Simulation summary

ωB97M(2)//PBE0-D3(BJ) predicts that the gas-phase reaction In(OtBu)3 → In(OtBu)2 + OtBu (remark: not checked against measurements) has a bond dissociation energy at 298 K (as an enthalpy) of 318.4 kJ/mol.
r2SCAN ΔSCF on r2SCAN+rVV10 geometries gives a surface Zn atom (bonded to 3 O, and to O of the adsorbate; 1.3 Å below the adsorbate-free surface's top heavy atom) beside intact adsorbed MeOH on ZnO(0001) (wurtzite, hydroxylated, 5.6 bridging OH/nm²) (surface coverage 0.92 nm⁻²) (remark: the slab has an unscreened polarization field; the slab's own field lowers the top's lines by roughly 0.2 eV against the substrate's; its calibration, in a metal, may not carry over; a bond of the surface opens) a Zn 2p3/2 binding energy (referenced to the vacuum level of the adsorbate-free surface, calibrated to one measured line) of 1024.65 eV.
r2SCAN+rVV10 gives the reaction O-H* + Ru(EtCp)2 → O-Ru(EtCp)* + EtCpH (Ru(EtCp)2 = bis(ethylcyclopentadienyl)ruthenium) at a full inhibitor layer of 3-hexyne (bound by hexyne + H* → C6H11*; 2.7 per nm²) on amorphous TiO₂ with 4.1 OH per 100 Å² of surface (1.46 nm² of surface per supercell) (remark: not checked against measurements; one patch of a glass that a learned potential made; the separated products may be too high) a reaction energy from the separated reactants to the separated products of 2.12 eV.
RPBE//rev-vdW-DF2 predicts that Ti(NH3)I4 adsorbed on N/Ti-terminated TiN(100) (remark: the same calculation in rev-vdW-DF2 missed its lab check) has a formation energy referenced to solid Ti and gas-phase HI, NH₃ and H₂ of -6.55 eV.
r2SCAN+rVV10 gives an m-HfO₂ (-111) slab in vacuum (P21/c, 5 cation layers) (with 1 adsorbed HCl per face in a 44 Å² surface unit cell) (remark: not checked against measurements) a mean d(cation–Cl) for 1-coordinate Cl at the surface of 2.57 angstrom, a ⟨q_Bader⟩ for surface Cl coordinated by 1 cation of -0.73 e, a ⟨M–O⟩ bond length of 3-coordinated surface O atoms of 2.11 angstrom, an average Bader charge of 3-fold coordinated surface O of -1.31 e, a ⟨M–O⟩ bond length of 4-coordinated surface O atoms of 2.17 angstrom and an average Bader charge of 4-fold coordinated surface O of -1.34 e.
r2SCAN-D4/SMD//B3LYP-D4 with 12 explicit outer waters predicts that the aqueous equilibrium [TaOCl(OH)3(H2O)]⁻ + Cl⁻ + H⁺ ⇌ [TaCl2(OH)4]⁻ + H2O (remark: not checked against measurements, and ωB97M-V/SMD's mean absolute error on binding constants is 1.8 log units) has a logarithm of the equilibrium constant (log_10 K) at 25 °C of -3.4.
RPBE//rev-vdW-DF2 predicts that IrO(chd) adsorbed on Ir(211) (chd: 1,3-cyclohexadiene) (remark: the same calculation in rev-vdW-DF2 missed its lab check) has a formation energy referenced to solid Ir and gas-phase CH₄, H₂O and H₂ of 7.03 eV.
r²SCAN gives an O atom (bonded to 3 Ga; 2.50 Å from the defect) at an O vacancy (charge +2; the missing O was bonded to 2 Ga and 1 Zn; nearest metals Zn at 2.2 Å, Ga at 2.3 Å, Ga at 2.3 Å, Ga at 3.0 Å and Ga at 3.2 Å) in amorphous In-Ga-Zn oxide (In:Ga:Zn = 1:2:1) (remark: not checked against measurements; a learned potential made the glass; without the cell's charged background, about 0.2 eV higher per unit of positive charge; with the core hole its sign may differ) an initial-state contribution to the O 1s binding energy shift from the average over O atoms in the defect-free film of 0.41 eV and an initial-state contribution to the O 1s binding energy shift, referenced to the same atom with no defect present of 0.55 eV.
ωB97M-V/SMD//B3LYP-D4 gives the GeH₂(SiH₃)-H + H₂O₂ reaction (aqueous Ge-H oxidation, cluster model of SiGe) (etchant conc. 1 M, single-step oxidation, 3 added explicit H₂O) (remark: this method missed its lab check) a reactant-complex free energy at 25 °C, referenced to the free reactants of 28.3 kJ/mol and a free energy of the product complex with respect to the isolated reactants at 25 °C of -334.9 kJ/mol.
ωB97M-V/C-PCM//B3LYP-D4 predicts that the aqueous cleavage of the Si-Si bond of Si(OH)3-SiH3 (a cluster model of silicon) by NH3 (3 further explicit waters, etchant at 1 mol/L, associative path) (remark: this method missed its lab check; the change with temperature is unreliable) has a lg(k/s⁻¹) per bond from Eyring theory at 80 °C and c(etchant) = 1 mol/L of -3.0.
HSE predicts that a Ru atom occupying a Zr lattice site in ferroelectric orthorhombic zirconia (remark: less sure for a partly filled d or f shell; the host's gap may be too narrow) has a (2+/+) charge transition level above the VBM of 0.81 eV, a (2+/+) charge transition level below the CBM of 4.72 eV, a (+/0) charge transition level above the VBM of 1.98 eV, a donor ionization energy (+/0) of 3.55 eV, an acceptor ionization energy (0/−) of 2.72 eV and a (0/−) charge transition level below the CBM of 2.80 eV.
DFT-LDA gives the Ca₃Hf₂O₇ member of the Ruddlesden-Popper homologous series (Cmc21, zero stress, ideal RP cell axes, a ≤ b) (remark: the same calculation in PBEsol on the r2SCAN+rVV10 structure missed its lab check) an optical dielectric constant along the a axis of 4.26, an ion-clamped dielectric constant along b of 4.26 and an ε∞ (E ∥ c) of 4.17.
scalar-relativistic r2SCAN predicts that an isolated system of one neutral beryllium atom and one neutral lutetium atom (lowest state found, E(AB) − E(A) − E(B)) (remark: not checked against measurements) has a V(r = 0.45 Å) of 625.8 eV, a V(r = 0.5 Å) of 455.7 eV, a V(r = 0.6 Å) of 257.2 eV, a V(r = 0.7 Å) of 154.9 eV, a V(r = 0.8 Å) of 96.26 eV and a V(r = 0.9 Å) of 60.51 eV.
CCSD(T)//ωB97X-D3(BJ) gives the gas-phase protolysis RhCp(CO)2 + N2H4 → Rh(NH2NH)(CO)2 + CpH (remark: the same calculation in ωB97M-V missed its lab check on transition metals' reaction enthalpies) a heat of reaction ΔH at 298 K of 95.1 kJ/mol.
scalar-relativistic LDA predicts that an isolated system of one neutral niobium atom and one neutral antimony atom (lowest state found, E(AB) − E(A) − E(B)) (remark: not checked against measurements) has a V(r = 0.35 Å) of 8244.0 eV, a V(r = 0.4 Å) of 5649.1 eV, a V(r = 0.45 Å) of 4036.5 eV, a V(r = 0.5 Å) of 2994.5 eV, a V(r = 0.6 Å) of 1724.0 eV and a V(r = 0.7 Å) of 1006.8 eV.
optB88-vdW//rev-vdW-DF2 predicts that BO on the (110) surface of molybdenum (remark: the same calculation in rev-vdW-DF2 missed its lab check) has a ΔE_form with BH₃, H₂O and H₂ gases as the energy reference of -2.54 eV.
ωB97M(2)//PBE0-D3(BJ) predicts that the gas-phase reaction SiH2(OH2) → SiH2 + H2O (remark: not checked against measurements) has a bond dissociation energy at 298 K (as an enthalpy) of 60.2 kJ/mol.
RPBE predicts that a homoepitaxial Ti adatom on Ti(0001) (remark: the same calculation in r2SCAN+rVV10 missed its lab check on barriers) has an Ed (hopping, easiest direction) of 0.081 eV.
TASK gives an O vacancy near the interface of amorphous HfO₂ on one-layer WS₂ (3-coordinated site (all Hf) in amorphous HfO₂, 6.1 Å away from interface 1) (remark: one site in one model; one charge is only metastable; includes a wider rearrangement of the stack; not converged with the cell's size; a lower structure may be missing; the same calculation in HSE06 missed its lab check) an energy separation from the monolayer WS₂ VBM up to the (+2/+1) transition level of 3.00 eV and an energy separation from the monolayer WS₂ VBM up to the (+2/0) transition level of 2.95 eV.
transition-state theory on HSE06-D3(BJ)//r2SCAN+rVV10 predicts that the reaction SiHCl(g) + H* → SiH2Cl* (insertion in a surface bond) at a surface Si atom at a step's edge on hydrogen-terminated Si(001)-2×1 surface with SB steps in the non-rebonded configuration (slab model with a 4.73 nm² lateral cell) (remark: not checked against measurements) has a log10 of the gas-surface reaction rate in s⁻¹ per free site at a reactant gas pressure of 1 Torr and 1000 °C of 4.2, a lg(k/s⁻¹), adsorbed state → TS, at 400 °C of 11.3, a lg(k/s⁻¹), adsorbed state → TS, at 600 °C of 11.6, a lg(k/s⁻¹), adsorbed state → TS, at 800 °C of 11.8 and a lg(k/s⁻¹), adsorbed state → TS, at 1000 °C of 11.9.
GGA-PBEsol predicts that tetragonal P42/nmc HfO₂ with Ba substituting 3.12% of the cation sites and charge-compensating vacancies on 1.56% of the O sites (-2% biaxial strain relative to the polar phase's (001) plane, lowest-energy orientation for this phase, one Hf₃₁BaO₆₃ SQS cell) (remark: the same calculation in r2SCAN+rVV10 missed its lab check; the tetragonal cell is distorted, and is tetragonal only on average) has a mean static dielectric constant at fixed strain of 31.4, a clamped out-of-plane static dielectric constant with the c axis lying in the film plane of 29.3, a minimum principal value of the static relative permittivity tensor at fixed strain of 26.7, a middle principal static relative permittivity at fixed strain of 28.4 and a largest principal static dielectric constant at fixed strain of 39.0.
PBE0-D3(BJ)//ωB97X-D3(BJ) predicts that gaseous Al(O2CH) (name: (formato)aluminium) (remark: not checked against measurements) has a VIE of 8.49 eV and an IE_ad of 8.19 eV.
ωB97X-D3(BJ) gives the gas-phase reaction NH3 + cyclo[CH2SiH2CH2SiH2] → CH3SiH2CH2SiH2NH2 (second reactant: a molecular model of a carbosilane ring of two Si; surface modeled: a low-k organosilicate) a Hirshfeld charge of the reaction-site Si atom in the product of 0.36 e.
HSE06 + a hydrogenic model with r2SCAN's band mass predicts that a Mg atom occupying an In lattice site in In₃AlAs₄ in P-43m (atomically ordered alloy) (remark: spin-orbit coupling matters here, and is left out; not checked against measurements) has an acceptor ionization energy (0/−) of 0.04 eV and a (0/−) charge transition level below the CBM of 0.99 eV.